* Ta2WCN2 in Amm2, no. 38, (010) facet, 8.8 Å film: PBEsol density of states within about 0.2 eV of the Fermi energy 0.474 states/eV per atom
* FePtGa2 in P4/mmm, no. 123, (110) facet, 8.4 Å film: PW91 (remark: doubtful) density of states within about 0.2 eV of the Fermi energy 0.815 states/eV per atom